Calculated properties

Formula & Space group & Functional & Result \\
\hline
ScNi2B2C & I4/mmm & DFT-r2SCAN & small-sphere absorption in water over the 400–700 nm range 17 μm²/μm³; small-sphere absorption in water over the 700–1350 nm range 5.5 μm²/μm³ \\
TiTaInC & P-6m2 & DFT-r2SCAN & unscreened free-electron (Drude) plasma energy 3.10 eV; minimum Drude plasma frequency over polarization directions 2.37 eV; lowest plasmon energy 16.59 eV; solar-weighted absorptance of an optically thick sample 48 %; VLT (10 nm film) 25 %; width of the photon-energy range with hyperbolic dispersion 0.00 eV \\
SnGe7 & P-43m & DFT-r2SCAN & single-crystal elastic constant C11 112 GPa; single-crystal elastic constant C12 41.5 GPa; single-crystal elastic constant C44 58.8 GPa \\
MgNi4Al3 & R-3m & DFT-r2SCAN & reflectance at 450 nm 49 %; reflectance at 550 nm 39 %; reflectance at 633 nm 42 %; reflectance at 650 nm 44 % \\